According to PET-MAD-S 1.6+D3(BJ) (machine-learned potential), C5H5Br2N (Pca21) (at 6 GPa) (remark: without LO-TO splitting) has a highest zone-center phonon of 3282 cm⁻¹.
According to MACE-MPA-0 (machine-learned potential), KPbTa2O6 (Fm-3m) (remark: without LO-TO splitting) has a highest zone-center phonon of 696 cm⁻¹.
According to PET-OMAD-S+D3(BJ) (machine-learned potential), C₁₀H₈Cl₂F₂N₂Pt (P1̄) (at 1.5 GPa) (remark: without LO-TO splitting) has a highest zone-center phonon of 3138 cm⁻¹.
At the rVV10 level, C₄H₁₂F₄O₂Te₂Sn₂ (P1̄) (remark: without LO-TO splitting) shows a highest zone-center phonon of 3076 cm⁻¹.
At the HISS level, Sc₂CdGa₂ (P4/mbm) (remark: without LO-TO splitting) shows a highest zone-center phonon of 266 cm⁻¹.
At the PET-MAD-S 1.6 (machine-learned potential) level, Pb₃ZnS₄ (P4/mmm) (remark: without LO-TO splitting) shows a highest zone-center phonon of 325 cm⁻¹.
According to PET-MAD-S 1.6 (machine-learned potential), Sr4P2ClI (R-3m) (remark: without LO-TO splitting) has a highest zone-center phonon of 267 cm⁻¹.
According to SevenNet-0 (machine-learned potential), Ag4NpO5 (I4/m) (remark: without LO-TO splitting) has a highest zone-center phonon of 519 cm⁻¹.
At the rVV10 level, ZrVS₂Se₂ (P6̄m2) (remark: without LO-TO splitting) shows a highest zone-center phonon of 340 cm⁻¹.
According to PBEsol, Sc₂AuIn (P4/mmm) (remark: without LO-TO splitting) has a highest zone-center phonon of 227 cm⁻¹.
At the GAM level, Au₂NiSn (P4/mmm) (remark: without LO-TO splitting) shows a highest zone-center phonon of 165 cm⁻¹.
According to LDA, MnRu₂In₃ (P4/mmm) (remark: without LO-TO splitting) has a highest zone-center phonon of 215 cm⁻¹.
At the HSEsol level, MgTaNi₂ (P4/mmm) (remark: without LO-TO splitting) shows a highest zone-center phonon of 274 cm⁻¹.
At the PBEsol level, LiAuCl₂ (R3̄m) (remark: without LO-TO splitting) shows a highest zone-center phonon of 346 cm⁻¹.
At the PBEsol level, Ru4PdGa5 (P4/mmm) (remark: without LO-TO splitting) shows a highest zone-center phonon of 230 cm⁻¹.
According to MACE-MPA-0 (machine-learned potential), Mn₅Ni₆Si (Immm) (remark: without LO-TO splitting) has a highest zone-center phonon of 308 cm⁻¹.